Formula  Functional  Closest Ag-H separation between the central atom and its ligands [Å]  Longest Ag-H bond length, centre to ligand [Å]  Central Ag atomic charge from intrinsic atomic orbitals [e]  net atomic charge of the central silver atom by Bader partitioning [e]  Spacing between the two central atoms [Å]
gaseous [AgH]2  PBE0-D3(BJ)  1.654  1.800  0.46  0.38  2.713